DFT results

Crystal; Symmetry; System; Functional; Distance from the O atom to its nearest neighbour, Te (charge 0) [Å]; Distance from the O atom to its nearest neighbour, Bi (charge -2) [Å]
rhombohedral Bi2Te3; R-3m, no. 166; point defect O_i; DD-RSH-CAM; 2.01; 2.21